Computed values

PdY2Ge2 (P4/mbm, #127), V_Y^{0} center, 30-atom cell by GGA-PBEsol => density of states within about 0.4 eV of the Fermi energy 0.568 states/eV per atom
CdMn3Mg4S4Te4 (Cm, #8) by HSE06 => formation energy -1.06 eV atom⁻¹
ICl (Cm, #8), V_I^{0} center (next to 1 Cl and 1 I), 32-atom cell, I-rich by HSE06+D3(BJ) (remark: doubtful: it includes the strain energy of another functional's geometry) => formation enthalpy 1.58 eV
AlCaSiN3 (100) surface (P2_1, #4), 9.8 Å film by HSE06 => electron affinity (EA) 1.07 eV
zinc-blende SnC (F-43m) by r²SCAN-L => volume 16.2 Å³/atom
V2Ti5C3 (R-3m, #166) by BEEF-vdW => density of states within about 0.4 eV of the Fermi energy 0.876 states/eV per atom
Ba5Bi3 (P63/mcm), K substituting for Ba (14-fold site), 1 in 20 by HSE06 => density of states within about 0.4 eV of the Fermi energy 0.303 states/eV per atom
Mo5NbTi3 (Imm2, #44) by PET-MAD-S 1.6 (machine-learned potential) => incompressibility 150 GPa
AgBr3 (R-3m, #166) by HSE06 => calculated smallest direct gap 1.559 eV
Y4N2S2Se (C2/m), neutral N vacancy, 27-atom cell, from the pure elements by GGA-PBEsol => formation enthalpy 3.29 eV
Ni3Pt4Ta2, (001) slab, about 8 Å thick (on the ordered crystal's own axes), with Pd for the outermost Ni by LDA (VWN) => density of states within about 0.2 eV of the Fermi energy 0.899 states/eV per atom
Y6Sb5Se (C2/m, #12) by GGA-PBEsol => incompressibility 68 GPa